Calculated properties

Task: estimate the HSE result for K2TlVSe4 in I-42m (+1% uniaxial strain parallel to [001]).
Answer: calculated smallest direct gap 2.192 eV, energy relative to the unstrained cell 0.460 meV/atom and uniaxial stress, positive in tension 0.468 GPa

Q: What does RS-DDH give for ZnTeO4 in P2/c?
A: The calculated smallest direct gap is 3.767 eV.